At the r²SCAN level, one impact of a neutral 8 eV He atom on pristine W(100) (incident along the normal, on a line that passes 1.65 Å from W at the top and 1.80 Å from W at the top, slab at 0 K, at the moment of the greatest force on the projectile) (remark: not checked against measurements; one trajectory, not a mean) shows a potential energy change ΔE_pot from the resting slab and far-off projectile of 7.50 eV. According to PBEsol on r2SCAN geometries, one impact of a neutral 5 eV Cl atom on bare silicon (100) with p(2×2) dimer buckling (incident along the normal, on a line that passes 1.79 Å from Si at the top and 0.84 Å from Si 1.4 Å below the top, slab at 0 K, at the moment of the greatest force on the projectile) (remark: not checked against measurements; one trajectory, not a mean) has a potential energy change ΔE_pot from the resting slab and far-off projectile of -0.69 eV. According to r²SCAN, one impact of a neutral 6.8 eV Xe atom on pristine Pt(111) (45° off-normal incidence, aimed along a line 1.63 Å from one top-layer Pt atom and 1.95 Å from another, substrate temperature 0 K, at the instant of maximum force on the projectile) (remark: not checked against measurements; one trajectory, not a mean) has a potential energy change ΔE_pot from the resting slab and far-off projectile of 2.69 eV.